Calculated properties

With HISS, we obtain for the (100) surface of Ti3TaW4 in Cmm2 (7.9 Å film) a calculated band gap of 0.0 eV. Calculations on ZrMoO₅ in C2/c with DFT-r2SCAN yield a lattice constant a of 8.261 Å, a lattice constant b of 8.180 Å, a lattice constant c of 7.812 Å, a density of 3.844 g/cm³, a mean distance to the nearest neighbour of 1.829 Å and a β of the conventional cell of 119.0 °. Calculations on the (010) surface of InSb2Se in P-1 (13.9 Å film) with sX-LDA yield a calculated smallest direct gap of 1.037 eV. With DFT-PBEsol, we obtain for Pt substituting for Ni in NiGe in P4/nmm (1-in-16 replacement) a substitution energy of -0.1 eV. Calculations on a neutral Ar interstitial in Y5Ru2Au in Fmmm (32-atom cell, from the pure elements) with DFT-PBEsol yield a formation energy of 3.6 eV. With PBEsol+DMFT, we obtain for K2AgCuF6 in I4/mmm a largest lasting moment of a d shell in the paramagnet of 0.673 μB and a largest instantaneous moment of a d shell of 0.990 μB. Calculations on Ir substituting for Ni in Pd₆NiCu in P4/mmm (1-in-4 replacement) with r2SCAN+rVV10 (remark: doubtful: it includes the strain energy of another functional's geometry) yield a substitution energy of 0.4 eV. Calculations on LaYLu2O6 in Pmn21 with HSEsol (remark: doubtful: it includes the strain energy of another functional's geometry) yield an energy of mixing from LaLuO3 and YLuO3 in the Pnma structure of 3.809 meV/atom. With r2SCAN+rVV10, we obtain for a neutral interstitial H atom in Cd₂HgZn₃Se₆ in P3m1 (36-atom host supercell, chemical potentials taken from the elemental phases) (remark: doubtful: it includes the strain energy of another functional's geometry) a formation energy of 2.0 eV. Calculations on the (11-20) surface of Y3N2 in R-3m (6.9 Å film) with DFT-r2SCAN yield a work function of 3.0 eV. Calculations on a (110)-oriented YMoN₃ surface in Pmc2₁ (12.1 Å thin film) with DFT-HSE06 yield an electron affinity of 4.3 eV. Calculations on a (010)-oriented MnFe₄ surface in Fmmm (7.8 Å thin film) with rMS-RPBEl (remark: doubtful) yield a density of states within about 0.2 eV of the Fermi level of 0.962 states/eV per atom, a spin polarisation near the Fermi level of -13.89 % and a largest spin moment on one atom of 2.655 μB.